Simulation summary

* In2AlGaAs4 (#156): DFT (PBE) theoretical band gap 0.00 eV
* antifluorite Mg2C: PBEsol+D3 theoretical band gap 0.83 eV
* Al2PAs (R3m), -1.5% biaxial strain in the (0001) plane: PBE+D3(BJ) theoretical band gap 1.22 eV
* TaGa (P4/mmm): WC theoretical band gap 0.00 eV
* Ag2AuCl3 (#164): PW91 (remark: doubtful: so small a gap may close between the k-points) theoretical band gap 0.02 eV
* Hg2STe (#115), +1% [001] uniaxial strain: DFT (PBEsol) theoretical band gap 0.00 eV
* CdZnTe2 (#31): GLLB-SC theoretical band gap 1.35 eV
* CsBa2PCl2 (P-6m2): PBEsol+D3(BJ) theoretical band gap 1.20 eV
* ScAlN2 (P3m1), on the lattice of InAlN2: hybrid DFT (HSE06) theoretical band gap 4.20 eV
* Mn3IrAl3Sn (#187), (0001)-plane biaxial strain: -0.8%: DFT (PBE) theoretical band gap 0.00 eV
* YFe2CoH6 (Amm2), on the lattice of YV2CoH6: DFT (PBE) theoretical band gap 0.00 eV
* GeSi5N8 (#166), (0001)-plane biaxial strain: +0.8%: DFT (PBE) theoretical band gap 2.29 eV